Computed values

[N12] YPt3Ni2 (P6/mmm), neutral Ni vacancy, 36-atom cell, from the pure elements (remark: doubtful: it includes the strain energy of another functional's geometry): formation energy = 1.22 eV
[MS2] monoclinic HgC4N2H4Br2 (C2/m, No. 12), (1 0 0) slab, 17.9 Å film: ionization potential = 5.90 eV
[optB88-vdW] tetragonal Sr2CaPd4Sb3 (P-4m2, No. 115), neutral V_Pd center (site 3 of 3), 30-atom cell, from the pure elements (remark: doubtful: it includes the strain energy of another functional's geometry): formation energy = 0.55 eV
[HSE06] hexagonal SrAu4Zn6 (P-6m2, No. 187): density of states within about 0.4 eV of the Fermi level = 0.325 states/eV per atom
[MACE-MPA-0 (machine-learned potential)] hexagonal Y4ZnC2Bi (P-6m2, No. 187): elastic constant C44 = 25.78 GPa, Poisson's ratio (Hill average) = 0.295, longitudinal speed of sound in a polycrystal = 4.335 km/s, transverse speed of sound in a polycrystal = 2.336 km/s, elastic Debye temperature = 275.9 K
[PBEsol] cubic BeZn3Se4 (P-43m, No. 215): calculated widest gap near the Fermi level = 1.856 eV, calculated gap between filled and empty levels = 1.856 eV
[WC] BaLaPd2Ga2, (11-20) film, about 9 Å thick, with Al for the outermost Ga: work function = 2.53 eV
[HSE12] trigonal AgGaP2Se6 (P-31c, No. 163), two-dimensional (2D) nanosheet, 2 layers: calculated smallest direct gap = 2.098 eV [experimental value: bulk AgGaP2Se6 (α, orthorhombic, Pbca): band gap 2.6 eV]
[N12-SX] Ca2Pb4Se3S3 (Pmmm): calculated band gap = 1.74 eV
[r²SCAN] rhombohedral V2ZnN (R-3m, No. 166): formation energy = -0.73 eV per atom
[PBEsol] Tl6SI4 (P4/mnc), neutral I vacancy, 44-atom cell, from the pure elements: formation energy = 2.65 eV
[HSE06+D3(BJ)] monoclinic SnPt3S3Se5 (Pm, No. 6), neutral Sn_Pt center (next to 3 S and 3 Se), 24-atom cell: calculated widest gap near the Fermi level = 0.762 eV, calculated gap between filled and empty levels = 0.762 eV